HSE06 on r2SCAN geometries predicts that an O atom (bonded to 4 Zn; 3.07 Å from the defect) at interstitial H (charge +1; as a hydroxyl; nearest metals Zn at 2.4 Å, Zn at 2.4 Å, In at 2.6 Å, Zn at 2.8 Å and Zn at 2.9 Å) in a-In–Ga–Zn–O with cation ratio In:Ga:Zn = 3:1:1 (remark: such values missed their lab check; a learned potential made the glass) has a ¹⁷O C_Q of -0.37 MHz. HSE06 on r2SCAN geometries gives an O atom (bonded to 1 In, 1 Ga and 1 Zn at 1.82 to 2.16 Å) in a-InGaZnO₄ (cooling rate 3 K/ps) (non-defective cell, melt-quench realization 3) (remark: such values missed their lab check; a learned potential made the glass) a ¹⁷O C_Q of -5.21 MHz. LAK on r2SCAN geometries gives an O atom (bonded to 1 Ga and 3 Zn at 1.88 to 2.10 Å) in a-In–Ga–Zn–O with cation ratio In:Ga:Zn = 1:3:2 (non-defective cell, melt-quench realization 5) (remark: such values missed their lab check; a learned potential made the glass) a ¹⁷O C_Q of 2.69 MHz. r2SCAN with semicore states predicts that an O atom (bonded to 4 In at 2.16 to 2.23 Å) in amorphous In-Ga-Zn oxide (In:Ga:Zn = 3:1:2) (defect-free, quenched sample 6) (remark: such values missed their lab check; a learned potential made the glass) has a ¹⁷O C_Q of 2.85 MHz. LAK on r2SCAN geometries gives an O atom (bonded to 3 In at 2.05 to 2.12 Å) in a-InZnO (In:Zn = 5:1) (non-defective cell, melt-quench realization 1) (remark: such values missed their lab check; a learned potential made the glass) a ¹⁷O C_Q of 3.00 MHz. HSE06 on r2SCAN geometries predicts that an O atom (bonded to 1 In, 2 Ga and 1 Zn at 1.86 to 2.39 Å) in a-In–Ga–Zn–O with cation ratio In:Ga:Zn = 1:1:2 (non-defective cell, melt-quench realization 1) (remark: such values missed their lab check; a learned potential made the glass) has a ¹⁷O C_Q of -2.88 MHz. r2SCAN predicts that an O atom (bonded to 3 In and 1 Ga at 1.94 to 2.36 Å) in amorphous In-Ga-Zn oxide (In:Ga:Zn = 2:2:1) (defect-free, quenched sample 1) (remark: such values missed their lab check; a learned potential made the glass) has a ¹⁷O C_Q of 2.89 MHz and an asymmetry parameter of the nuclear quadrupole interaction of 0.46. LAK on r2SCAN geometries gives an O atom (bonded to 2 In and 1 Ga; 2.86 Å from the defect) at interstitial H (charge -1; as H on metal; nearest metals In at 1.8 Å, In at 2.1 Å, Ga at 2.9 Å, In at 3.6 Å and In at 3.7 Å) in a-In–Ga–Zn–O with cation ratio In:Ga:Zn = 10:1:1 (remark: such values missed their lab check; a learned potential made the glass; usually not the lowest form at this charge) a ¹⁷O C_Q of -3.59 MHz. LAK on r2SCAN geometries gives an O atom (bonded to 3 Ga at 1.86 to 1.96 Å) (the higher in coupling of 2 such) in Ga₂O₃ in the amorphous state (non-defective cell, melt-quench realization 3) (remark: such values missed their lab check; a learned potential made the glass) a ¹⁷O C_Q of 5.21 MHz. r2SCAN gives an O atom (bonded to 3 In and 1 Ga at 2.01 to 2.36 Å) in a-In–Ga–Zn–O with cation ratio In:Ga:Zn = 4:2:3 (non-defective cell, melt-quench realization 4) (remark: such values missed their lab check; a learned potential made the glass) a ¹⁷O C_Q of 3.16 MHz and an asymmetry parameter of the nuclear quadrupole interaction of 0.68.